First-principles data

Within r2SCAN-D4//ωB97X-D3(BJ), the gas-phase protolysis SiH(N(CH3)2)3 + HI → SiHI(N(CH3)2)2 + HN(CH3)2 is found to have a molar reaction enthalpy ΔrH at T = 298 K of -25.1 kJ mol⁻¹. the reactant complex of the gas-phase ligand exchange Ti(CH3)Cl3 + Al(N(CH3)2)3 → Ti(N(CH3)2)(CH3)Cl2 + Al(N(CH3)2)2Cl (singlet) was studied in r2SCAN-D4//ωB97X-D3(BJ) (remark: not checked against measurements), where its H − H(separated reactants) at 298 K equals -80.7 kJ mol⁻¹. H/Si0.5Ge0.5(100)-(2×1) (one H per dimer atom) + 6.5 O(ads) per nm² (1.23 nm² cell) was studied in RPBE//r2SCAN+rVV10 (remark: a rebuilt layer, which a real surface needn't reach; one random arrangement of the alloy; r2SCAN+rVV10 missed its lab check on level shifts), where its shift of the vacuum level from the unmodified surface, relative to the potential deep in the slab equals 0.13 eV. Within PBEsol on rescaled r2SCAN geometries, the Cl-O pair (Cl on Mo's site and interstitial O) in Mo (Im-3m) (108-site supercell) (remark: not checked against measurements; the interaction reaches far, so further shells and periodic images may matter; only an order of magnitude, with no vibrational entropy) is found to have an equilibrium log₁₀[c_pair/(c1 c2)] in dilute solution at 100 °C (c1 and c2 for unpaired atoms, all concentrations per host atom) of 25.5 and an equilibrium log₁₀[c_pair/(c1 c2)] in dilute solution at 400 °C (c1 and c2 for unpaired atoms, all concentrations per host atom) of 13.9.